Simulation summary

## Bi8 Cu3 La4 (P-4m2), neutral copper vacancy (VCu) (site 1 of 3), 30-atom cell
DFT-LDA results
density of states within about 0.4 eV of the Fermi energy: 0.433 states/eV per atom